Computed values

| compound | space group | theory | mean Bader charge (Li) [e] | mean Bader charge (Ti) [e] | mean Bader charge (Ni) [e] | mean Bader charge (Pd) [e] | mean Bader charge (Ga) [e] |
|---|---|---|---|---|---|---|---|
| Li₂Ti₂NiPdGa₂ | P4̄m2 | DFT (r2SCAN) | 0.82 | 1.28 | -1.37 | -1.75 | -0.55 |